Computed values

Within DFT-PBEsol, monoclinic zinc tungsten oxide (sheared by +3% between the [100] and [010] axes) is found to have a me* of 1.38 mₑ.
Within DFT-PBEsol, HfZr2GeO8 [P-4m2, #115] is found to have a me* of 0.34 mₑ.
Within DFT-PBEsol, Zr2SiGeO8 [Pmmm, #47] is found to have a me* of 0.38 mₑ.
Within DFT-PBE, gamma-trigermanium tetranitride is found to have a me* of 0.40 mₑ.
Within DFT (LDA), PbZnTe2 [P63mc, #186] is found to have a me* of 0.20 mₑ.
Within DFT-PBEsol, LiAgCO3 [Cc] is found to have a me* of 0.67 mₑ.
CsFeMo2O8 [P-3m1, #164] was studied in DFT-PBEsol, where its me* equals 1.32 mₑ.
Within vdW-DF, ScCu3Se3 [R-3, #148] (under an applied pressure of 15 GPa) is found to have a me* of 0.81 mₑ.
Al2PCl [P-6m2, #187] was studied in DFT-PBE, where its me* equals 0.50 mₑ.
SnGeSi2O8 [Immm, #71] (sheared by +3% between the [001] and [100] axes) was studied in DFT-PBE, where its me* equals 0.27 mₑ.
Within DFT-PBE, CaCdSbI [Pmm2, #25] (under an applied pressure of 1 GPa) is found to have a me* of 0.25 mₑ.
Within PBE+D3(BJ), ordered Sb2S1.5Se1.5 [P21/m, #11] (+1% biaxial (001) strain at constant perpendicular cell length) is found to have a me* of 0.39 mₑ.
Within DFT-PBE, Ga3AlN4 [Pm] is found to have a me* of 0.21 mₑ.
K4ZnAsP [R3m] (-1.5% uniaxial strain along [11-20]) was studied in DFT-PBE, where its me* equals 0.27 mₑ.
Within rev-vdW-DF2, Ge8SSe4Te3 [Pm, #6] (under uniaxial strain of +4.5% in the [010] direction) is found to have a me* of 0.41 mₑ.
Within DFT-PBEsol, ScInAlN3 [Imm2, #44] (under uniaxial strain of +0.8% in the [001] direction) is found to have a me* of 0.52 mₑ.
Within DFT-PBE, WO3 (tungstia) [Cmcm, #63] (under uniaxial strain of +3.6% in the [001] direction) is found to have a me* of 0.31 mₑ. Experiment gives unstrained WO3 (P21/c) an electron mass of 0.9 m_e (298 K, approximate value).
Within DFT-PBEsol, Li2TaNbO6 [R-3, #148] (under an applied pressure of 6 GPa) is found to have a me* of 0.63 mₑ.
Within LAK, HfSiO4 (hafnium(IV) silicate) [I41/amd, #141] (remark: doubtful) is found to have a me* of 3.48 mₑ.
Within DFT-PBE, Cu2V2O7 (copper divanadate) [C2/m, #12] is found to have a me* of 1.54 mₑ.
Bi3AlO6 [R3, #146] was studied in WC, where its me* equals 1.53 mₑ.
ordered Cd0.5Zn0.5S [P-4m2, #115] was studied in DFT (LDA), where its me* equals 0.14 mₑ.
Hg2Be2S3Se [P3m1, #156] was studied in DFT-PBE, where its me* equals 0.11 mₑ.
Within PBE+D3, SrCaSn2O6 [Fm-3m, #225] (under an applied pressure of 7.5 GPa) is found to have a me* of 0.20 mₑ.
Within rev-vdW-DF2, ZrCl4 [P2/c] (remark: doubtful) is found to have a me* of 2.78 mₑ.
TiSi3O8 [Cmmm, #65] (in the SnSi3O8 lattice) was studied in DFT-PBEsol (remark: doubtful), where its me* equals 1.94 mₑ.
YGa2Al3N6 [P3m1, #156] ((11-20) in-plane biaxial strain of +1%) was studied in DFT-PBE, where its me* equals 0.23 mₑ.
Ga2Al3Sb5 [Cm] (-3% biaxial strain in the (001) plane) was studied in PBEsol+D3, where its me* equals 0.15 mₑ.
4H-carborundum ((11-20) in-plane biaxial strain of +1%) was studied in DFT-PBEsol, where its me* equals 0.35 mₑ. As measured, unstrained SiC (4H, P63mc) has an electron mass of 0.36 m_e (conductivity).
BaSrZr2O6 [Pmm2] (+1.5% biaxial strain in the (001) plane) was studied in DFT-PBEsol, where its me* equals 0.51 mₑ.
HgZn5S6 [P3m1, #156] was studied in vdW-DF-cx, where its me* equals 0.15 mₑ.
Pb2ZrTiO6 (lead zirconate titanate 50/50) [P4/mmm, #123] was studied in DFT-PBEsol (remark: doubtful), where its me* equals 0.74 mₑ.